{"formula": "a-Al₂O₃ slab with 7.2 surface OH per nm²", "case": "reaction OH* + Hacac → acac* + H2O (Hacac = acetylacetone (enol)), cell footprint 1.11 nm²", "xc": "ωB97M-V//r2SCAN+rVV10", "remark": "not checked against measurements; one patch of a glass that a learned potential made; other bonds change too; the slab has a lower form", "reaction energy (from the separated reactants to the adsorbed products) [eV]": -1.24, "reaction energy (from the separated reactants to the separated products) [eV]": -0.36, "desorption energy of the gaseous product [eV]": 0.88}
{"formula": "Al cluster (n = 6) deposited on α-cristobalite SiO₂(101) with 4.9 Q³ (single) silanols per nm²", "case": "without surface reaction", "xc": "r2SCAN+rVV10", "remark": "this method missed its lab check; may include a change of the surface itself; rests on an intact structure that is metastable against reacting with the surface; the flat form isn't level", "energy of the heaped or upright form less the flat-lying form [eV]": -0.90}
{"formula": "B at the Ru(0001)/TiN(111) coincidence interface with N-terminated TiN", "case": "area per solute 1.01 nm², supercell with 16:13 surface cells, rotation angle 13.9°, in-plane strains in TiN of 0.3% and 0.3%", "xc": "r²SCAN", "remark": "not checked against measurements; an idealized interface, with no sites tried inside the TiN", "segregation energy from an interstitial site in bulk Ru (negative if bound) (most stable site) [eV]": -0.70}
{"formula": "reaction AlCl₂(OH)(g) → AlCl(OH)(g) + Cl(g)", "xc": "CCSD(T)//ωB97X-D3(BJ)", "remark": "not checked against measurements", "bond dissociation energy at 0 K [eV]": 5.04}
{"formula": "bare Co(0001) surface", "case": "ordered monolayer of the amine C4H11N (R-NH2 → RNH2*, R = butyl), molecular coverage 3.81 nm⁻², 1 per periodic cell", "xc": "rev-vdW-DF2", "remark": "not checked against measurements", "reaction energy per molecule (from the uncoated surface and the gas, negative if favourable) [eV]": -1.08, "reaction energy per area (from the uncoated surface and the gas, negative if favourable) [eV/nm²]": -4.1, "work function of the uncoated surface [eV]": 5.23}
{"formula": "amorphous In-Ga-Zn oxide (In:Ga:Zn = 3:1:2)", "case": "Ga atom (bonded to 5 O at 1.87 to 2.11 Å), defect-free, quenched sample 1", "xc": "r2SCAN with semicore states", "remark": "such values missed their lab check; a learned potential made the glass", "quadrupole coupling C_Q of ⁷¹Ga [MHz]": -16.0}
{"formula": "Al(EtCp) adsorbed on Al/Co-terminated CoAl(110)", "xc": "rev-vdW-DF2", "remark": "this method missed its lab check on binding energies", "harmonic free energy of adsorption at 10 Pa (200 °C) [eV]": -1.80, "harmonic free energy of adsorption at 10 Pa (300 °C) [eV]": -1.53, "harmonic free energy of adsorption at 10 Pa (400 °C) [eV]": -1.25}
{"formula": "C15 Zn₂Hf", "sg": "Fd-3m", "xc": "optB88-vdW//rev-vdW-DF2", "remark": "only collinear orders in a small cell were searched", "net magnetic moment per formula unit [μB]": 0.68, "largest atomic moment [μB]": 0.56}
{"formula": "aqueous half-reaction [Ce(OH)(H2O)7]³⁺ + H⁺ + e⁻ ⇌ [Ce(H2O)8]³⁺", "xc": "ωB97M-V/SMD//B3LYP-D4 with 12 explicit outer waters", "remark": "the method's mean absolute error on like measurements is 0.19 V", "standard reduction potential vs SHE [V]": 2.10}
{"formula": "MgO", "sg": "Fm-3m", "case": "Au on Mg's site, charge +1, 2 unpaired electrons", "xc": "HSE06", "on-site force constant of Au (in any direction) [eV/Å²]": 23.0}
{"formula": "clean Ru(0001) surface", "case": "reaction Ru(EtCp)(NC4H4) → Ru(EtCp)* + NC4H4* (Ru(EtCp)(NC4H4) = (ethylcyclopentadienyl)(pyrrolyl)ruthenium) at a full inhibitor layer of butanethiol (bound by BuSH → C4H9S* + ½ H2; 5.7 per nm²), less one molecule per cell,, cell footprint 1.57 nm²", "xc": "r2SCAN+rVV10", "remark": "not checked against measurements; an unconfirmed saddle; the inhibitors move aside, over an unknown barrier; the top may be a constrained point on the way into the layer", "transition-state energy (relative to the separated reactants) [eV]": 2.07, "activation barrier (from the adsorbed state) [eV]": 2.72, "shift of the transition-state energy by the inhibitor (inhibited less uninhibited surface, each at its best site) [eV]": 5.66}
{"formula": "electron-impact ion-pair formation from gas-phase CH₂=CF giving C₂HF⁺ and H⁻", "case": "parent molecule: 1-fluorovinyl radical", "xc": "r2SCAN-D4//ωB97X-D3(BJ)", "remark": "not checked against measurements", "thermochemical threshold energy at 0 K [eV]": 12.63}
{"formula": "Al at the coincidence boundary between Ru (0001) and WC-prototype TaN (0001) terminated by Ta", "case": "minimum-energy site, areal solute density 1/1.01 nm⁻², commensurate 16:13 surface cells, θ = 13.9°, ε(TaN) = 2.2%, 2.2%", "xc": "r²SCAN", "remark": "an idealized interface, with no sites tried inside the TaN", "shortest Al-Ru distance from the solute [Å]": 2.63, "Bader charge of the Al solute [e]": 2.02, "Voronoi volume of the Al solute [Å³]": 13.9}
{"formula": "B–K pair (neutral atoms, isolated)", "case": "lowest potential curve found, separated-atom asymptote set to zero", "xc": "scalar-relativistic CCSD(T)", "remark": "not checked against measurements", "interaction energy (0.7 Å apart) [eV]": 116.7, "interaction energy (0.8 Å apart) [eV]": 73.63, "interaction energy (0.9 Å apart) [eV]": 46.26, "interaction energy (1 Å apart) [eV]": 29.47, "interaction energy (1.1 Å apart) [eV]": 19.30, "interaction energy (1.2 Å apart) [eV]": 13.10}
{"formula": "disordered RuO2 layer on Ru(0001), with 3.8 OH per nm² (a model of ruthenium's native oxide)", "case": "tricarbonyl(trimethylenemethane)ruthenium adsorbed, 1.57 nm² cell", "xc": "r2SCAN+rVV10", "remark": "not checked against measurements; includes a change of the surface's moments; one patch of a glass that a learned potential made; the adsorbed molecule has a nearly broken bond", "molecular adsorption energy (negative if bound) [eV]": -1.14}
{"formula": "solid C2H8Br2Si2 (SMILES Br[SiH2]CC[SiH2]Br)", "case": "Pbca molecular crystal, 4 f.u. per primitive cell", "xc": "r2SCAN+rVV10//rev-vdW-DF2", "remark": "the same calculation in rev-vdW-DF2 missed its lab check on differences between like compounds; melting and decomposition are ignored", "log10 of the vapor pressure in Pa (-25 °C)": -0.6, "log10 of the vapor pressure in Pa (25 °C)": 2.2, "log10 of the vapor pressure in Pa (75 °C)": 4.1, "sublimation temperature at a vapor pressure of 1 Torr [K]": 297}
{"formula": "ZnO (space group P6_3mc) doped with 5.9×10²⁰ cm⁻³ of Al replacing 1.39% of the Zn atoms", "case": "periodic neutral impurities, r2SCAN lattice of the undoped host, spin-orbit coupling neglected", "xc": "LAK on r2SCAN geometries", "remark": "not checked against measurements", "number of free electrons per dopant": 1}
{"formula": "clean C54-TiSi₂(001)", "case": "surface Ti atom (bonded to 8 Si, and to N of the adsorbate; 0.1 Å above the adsorbate-free surface's top heavy atom; one of 2 alike) beside intact adsorbed Hf(NMe2)4, θ = 0.64 nm⁻²", "xc": "r2SCAN on r2SCAN+rVV10 geometries", "remark": "the thin slab distorts; the surface is metastable, as it has a lower form", "Bader charge of Ti (ground state) [e]": 1.41, "Bader charge of Ti (with the core hole, counting its charge) [e]": 1.00}
{"formula": "reaction of In(CH₃)₃ with SiH₂Cl₂ to form In(SiHCl₂)(CH₃)₂ and CH₄ in the gas phase", "xc": "CCSD(T)//ωB97X-D3(BJ)", "remark": "not checked against measurements", "reaction enthalpy at 298 K [kJ/mol]": -47.4}
{"formula": "the gas-phase dissociative ionization e⁻ + Al(Me-amd) → Al⁺ + Me-amd + 2 e⁻", "case": "Me-amd: N,N'-dimethylacetamidinato", "xc": "B2GP-PLYP-D3(BJ)//ωB97X-D3(BJ)", "remark": "not checked against measurements", "thermochemical threshold energy at 0 K [eV]": 10.33}
{"formula": "Al₂PdLi", "sg": "Fm-3m", "case": "geometry optimized at the r²SCAN level", "xc": "LAK + Boltzmann transport with a constant mean free path", "remark": "not checked against measurements", "transverse orbital magnetoresistance Δρ/ρ (averaged over three axes, with field times mean free path at 100 T nm) [%]": 0.73, "transverse orbital magnetoresistance Δρ/ρ (averaged over three axes, with field times mean free path at 1000 T nm) [%]": 18, "longitudinal orbital magnetoresistance Δρ/ρ (averaged over three axes, with field times mean free path at 100 T nm) [%]": 0.35, "longitudinal orbital magnetoresistance Δρ/ρ (averaged over three axes, with field times mean free path at 1000 T nm) [%]": 15}
{"formula": "the reaction CH3CH(CH3)NC(CH3)NC(CH3)CH3* → CH3CH(CH3)NC(CH3)NC(CH2)CH3* + H* on Co/Si-terminated CoSi(100)", "xc": "RPBE//rev-vdW-DF2", "remark": "not checked against measurements", "reaction energy (each species adsorbed separately) [eV]": -0.32}
{"formula": "Bi₃Ba", "sg": "Pm-3m", "xc": "r²SCAN", "remark": "without dispersion, so weakly bound layers or chains may lie too far apart; the lattice has imaginary phonons at 295 K in one or more functionals", "lattice constant a [Å]": 5.146}
{"formula": "aluminum nitride", "sg": "P6₃mc", "case": "Al knock-on, wurtzite, PKA bonded to 4 N, 192-atom supercell at 0 K, recoil direction [-0.51 0.89 -0.38 -1], 42° from the direction to a bonded neighbor, impact parameter 0.5 Å with the N atom 4.3 Å ahead, single trajectory at a PKA energy of 51.4 eV", "xc": "r2SCAN molecular dynamics", "distance of the struck atom from its site (at 35.64 fs) [Å]": 4.05, "distance of the struck atom from its site (at 54.31 fs) [Å]": 4.60, "distance of the struck atom from its site (at 81.29 fs) [Å]": 4.93, "distance of the struck atom from its site (at 120.12 fs) [Å]": 4.68, "distance of the struck atom from its site (at 181.94 fs) [Å]": 4.91, "distance of the struck atom from its site (at 271.56 fs) [Å]": 4.46}
{"formula": "loss of a C atom from CHC* to the W(110) surface, leaving CH* + C*", "xc": "harmonic transition-state theory on optB88-vdW//rev-vdW-DF2", "remark": "the same calculation in rev-vdW-DF2 missed its lab check on barriers", "log10 of the forward rate constant in s⁻¹ (200 °C)": -0.5, "log10 of the forward rate constant in s⁻¹ (300 °C)": 1.9, "log10 of the forward rate constant in s⁻¹ (400 °C)": 3.6, "log10 of the backward rate constant in s⁻¹ (300 °C, per site at unit coverages)": 0.7}
{"formula": "gas-phase dissociative ionization e⁻ + SiMe(NH2)3 → SiMe(NH2)2 + NH2⁺ + 2 e⁻", "xc": "CCSD(T)//ωB97X-D3(BJ)", "remark": "not checked against measurements", "thermochemical threshold energy at 0 K [eV]": 15.92}
{"formula": "reaction HfCl₂Br(g) + e⁻ → HfCl₂⁺(g) + Br⁻(g) + e⁻", "xc": "PBE0-D3(BJ)//ωB97X-D3(BJ)", "remark": "not checked against measurements", "thermochemical threshold energy at 0 K [eV]": 8.71}
{"formula": "Si2N2O", "sg": "Cmc21", "case": "vacancy of O next to a vacancy of Si, charge 0, spin 1, about C1 symmetry, nucleus: N with 2 Si at 1.70 to 1.71 Å, 3.0 Å from the atom with the most spin", "xc": "DD-PBE0 on HSE06 geometries", "remark": "the ground state is unsure", "isotropic ¹⁴N hyperfine coupling a [MHz]": 22.4, "axial ¹⁴N hyperfine coupling b (A∥ = a + 2b) [MHz]": 17.8, "quadrupole coupling eQVzz/h of ¹⁴N [MHz]": 4.80, "net spin on the atom (in its Voronoi cell) [electrons]": 0.784}
{"formula": "the reaction CH2NH2* → CH2* + NH2* on Mo/N-terminated β-Mo2N(001)", "xc": "RPBE//rev-vdW-DF2", "remark": "not checked against measurements; the program warned about an electronic state", "reaction energy (each species adsorbed separately) [eV]": -0.36}
{"formula": "a-Si₃N₄ with an areal density of 4.3 per nm² for NH₂ and 4.3 per nm² for NH", "case": "reaction N-H* + WF6 → N-WF5* + HF at a full inhibitor layer of acetylacetone (enol) (bound by Hacac + NH2* → C5H7O2* + NH3; 3.4 per nm²), less one molecule per cell,, cell footprint 1.16 nm²", "xc": "HSE06-D3(BJ)//r2SCAN+rVV10", "remark": "not checked against measurements; from a constrained structure, not a true saddle; its edge-sharing tetrahedra may be unusually reactive; one patch of a glass that a learned potential made; the slab has a lower form", "transition-state energy (relative to the separated reactants) [eV]": 0.97, "activation barrier (from the adsorbed state) [eV]": 1.40, "shift of the transition-state energy by the inhibitor (inhibited less uninhibited surface, each at its best site) [eV]": 1.62}
{"formula": "gaseous RhHI2", "xc": "PBE0-D3(BJ)", "remark": "a ground state's spin is unsure", "Rh-H distance (centre to ligand) [Å]": 1.497, "Rh-I distance (centre to ligand) [Å]": 2.458, "intrinsic atomic orbital charge on the central Rh [e]": 0.27, "Bader charge on the central Rh [e]": 0.22}
{"formula": "4H-silicon carbide", "case": "substitutional phosphorus impurity at the silicon site (P_{Si}), polytype 4H, cubic (k) Si site, charge state +1, N_def = 1E20 cm^-3, direction-averaged, carrier scattering of phonons omitted", "xc": "PBEsol (partly with r2SCAN force constants) + T-matrix and Boltzmann transport", "remark": "the same calculation in r2SCAN missed its lab check on dopants that give free carriers; the defect's scattering is probably a little low", "lattice thermal conductivity at 300 K (with only the defect's force-constant change) [W/(m K)]": 404}